InGaZnO4 (amorphous, low density, 5.24 g/cm³), Zn atom (bonded to 4 O and 1 H; to 4 O without the defect; 1.94 Å from the defect) at an O vacancy holding one H (charge -1; as H on metal; the missing O was bonded to 1 In, 2 Ga and 1 Zn; nearest metals Zn at 1.6 Å, In at 2.0 Å, Ga at 2.3 Å, In at 3.2 Å and Ga at 3.4 Å) / HSE06 on r2SCAN geometries (remark: such values missed their lab check; a learned potential made the glass; it may ionize in a larger cell; metals trap two of the electrons, and in HSE06 such forms are almost never as stable as charge +1) / quadrupole coupling C_Q of ⁶⁷Zn: 39.5 MHz